Computed values

With RPBE, we obtain for Cl substituting for Mo at the (211) twin boundary in C11b MoSi2 (Γ = 1/0.85 atoms/nm²) (remark: not checked against measurements; the solute relaxes over 1 Å off that site) a segregation energy at the most stable site, relative to a substitutional site in bulk MoSi2 (negative = favorable segregation) of -2.28 eV.